DFT results

Within r²SCAN+rVV10, Tl5Se2Br [I4/mcm] is found to have a hole effective mass in the heaviest direction of 0.38 m₀, a separation ΔE between the top valence band and the next lower band at the hole band edge of 0.22 eV, a minimum energy separation to the next conduction band for states near the CBM of 0.41 eV and a minimum VB1–VB2 splitting over states near the VBM of 0.15 eV.